| compound | symmetry | system | functional | remark | result |
|---|---|---|---|---|---|
| Pt2SnTe6 | P-3m1 | uniaxial strain ∥ [1-100]: -2% | PBE+D3(BJ) | - | density of states within about 0.2 eV of the Fermi energy 0.471 states/eV per atom; E(ε) − E(0) 2.417 meV/atom; σ_uniaxial (tensile > 0) -1.433 GPa |
| In2NSb | P-4m2 | - | PET-OMAD-S (machine-learned potential) | without LO-TO splitting | maximum zone-center phonon frequency (no LO-TO splitting) 404 cm-1 |